Computed values

- atomic O adsorbed on α-cristobalite SiO2(101) with 2.4 OSiMe3 and 2.4 OH per nm², surface concentration 0.61E14 cm-2: r2SCAN+rVV10 (remark: distant slab atoms move, so it may depend on the cell's size; one of several forms of this termination; at best metastable, as a reacted form is lower in r2SCAN+rVV10; a bond of the surface opens) deformation energy of the surface 3.47 eV, interaction energy of the deformed adsorbate and surface -4.96 eV, nonlocal dispersion term of the adsorption energy -0.08 eV, zero-point energy change on adsorption 0.10 eV, highest harmonic wavenumber of the adsorbate 945 cm-1
- C2H2 adsorbed on Cl-terminated Si(100)-(2×1) with one Cl per dimer atom, molecular adsorption, coverage 0.85 nm⁻²: r2SCAN+rVV10 (remark: at best metastable, as a reacted form is lower in r2SCAN+rVV10) deformation energy of the surface 0.00 eV, deformation energy of the adsorbate 0.00 eV, interaction energy of the deformed adsorbate and surface -0.15 eV, nonlocal dispersion term of the adsorption energy -0.09 eV, zero-point energy change on adsorption 0.02 eV, highest harmonic wavenumber of the adsorbate 3509 cm-1
- Sn(NMe2)4 adsorbed on hydroxylated monoclinic HfO2(-111), with 2.3 terminal OH, 2.3 bridging OH and 2.3 H2O per nm², molecular adsorption, coverage 0.76 nm⁻²: r2SCAN+rVV10 (remark: at best metastable, as a reacted form is lower in r2SCAN+rVV10; a bond of the surface opens) deformation energy of the surface 1.19 eV, deformation energy of the adsorbate 1.61 eV, interaction energy of the deformed adsorbate and surface -4.40 eV, nonlocal dispersion term of the adsorption energy -1.21 eV
- RuCp2 adsorbed on amorphous Al2O3 with 7.2 OH per nm², molecular adsorption, coverage 0.90 nm⁻²: r2SCAN+rVV10 (remark: one small patch, and a learned potential made the glass; the surface is metastable, as it has a lower form) deformation energy of the surface 0.05 eV, deformation energy of the adsorbate 0.01 eV, interaction energy of the deformed adsorbate and surface -0.92 eV, nonlocal dispersion term of the adsorption energy -0.53 eV
- RuO4 adsorbed on β-Si3N4(0001) with 6.0 F and 6.0 NH per nm², coverage 0.67 per nm², intact: r2SCAN+rVV10 (remark: the gap nearly closes, so it's sensitive to the cell and method) deformation energy of the surface 0.01 eV, deformation energy of the adsorbate 0.00 eV, interaction energy of the deformed adsorbate and surface -0.46 eV, nonlocal dispersion term of the adsorption energy -0.25 eV, zero-point energy change on adsorption 0.02 eV, highest harmonic wavenumber of the adsorbate 989 cm-1
- adsorbed HCl on the NH-terminated TiN(111) surface, with NH groups occupying all of the next N positions, molecular adsorption, coverage 1.08 nm⁻²: r2SCAN+rVV10 (remark: an idealized termination; at best metastable, as a reacted form is lower in r2SCAN+rVV10) deformation energy of the surface 0.06 eV, deformation energy of the adsorbate 0.02 eV, interaction energy of the deformed adsorbate and surface -0.45 eV, nonlocal dispersion term of the adsorption energy -0.13 eV, zero-point energy change on adsorption 0.04 eV, highest harmonic wavenumber of the adsorbate 2572 cm-1